Computed values

Formula & Symmetry & System & Theory & Remark & Result \\
\hline
ZrSe3 (zirconium triselenide) & #63 & P = 1 GPa & GFN1-xTB (tight binding) & - & density of states within about 0.2 eV of the Fermi energy 0.504 states/eV per atom \\
ZrFe2In & #123 & - & DFT-LDA & - & density of states within about 0.2 eV of the Fermi energy 1.129 states/eV per atom; mean Fermi velocity ⟨vF⟩ 1.752 10⁵ m/s; spin polarization P close to the Fermi level -72.22 %; G_Hill 79.60 GPa; Hill-averaged Young's modulus 208.0 GPa; C11 277.4 GPa \\
V2Co & #164 & - & r²SCAN & doubtful & density of states within about 0.2 eV of the Fermi energy 0.916 states/eV per atom; spin polarization P close to the Fermi level 59.84 %; maximum local spin moment 1.310 Bohr magnetons \\
TiRu2Ni & P4/mmm & - & rMS-RPBEl & - & density of states within about 0.2 eV of the Fermi energy 0.957 states/eV per atom; mean Fermi velocity ⟨vF⟩ 4.032 10⁵ m/s \\
HfWTi2Si4 & #25 & - & MS-B86bl & - & density of states within about 0.2 eV of the Fermi energy 0.431 states/eV per atom \\
Ru2NiAl2 & #107 & under uniaxial strain of +2.4% in the [001] direction & GGA-PBEsol & - & density of states within about 0.2 eV of the Fermi energy 1.129 states/eV per atom; strain energy 3.455 meV atom⁻¹; σ (uniaxial, tension positive) 3.401 GPa \\
ErCoC & #131 & under uniaxial strain of +1.6% in the [100] direction & HSE & - & density of states within about 0.2 eV of the Fermi energy 0.206 states/eV per atom; spin polarization P close to the Fermi level 27.87 %; maximum local spin moment 2.973 Bohr magnetons \\
Mg7Tl & #187 & - & HSE & - & density of states within about 0.2 eV of the Fermi energy 0.299 states/eV per atom \\